{"formula": "orthorhombic BiSb2Sr2", "sg": "Immm, orthorhombic", "case": "lattice parameters set to Ba2BiSb2 values", "xc": "PBEsol+SOC", "density of states within about 0.2 eV of the Fermi energy [states/eV per atom]": 0.401}